Calculations on Li15SnSb2 (space group P-3m1) with r²SCAN yield a volume of 17.8 Å^3/atom. Calculations on tetragonal RuV$_{2}$ (space group No. 139) with r²SCAN yield a volume of 13.2 Å^3/atom. Calculations on rhombohedral BO$_{22}$P$_{7}$Y$_{2}$ (space group No. 161) with r²SCAN yield a volume of 14.2 Å^3/atom. With r2SCAN+D3, we obtain for SrBiO2Cl (space group Cmcm) a volume of 19.6 Å^3/atom.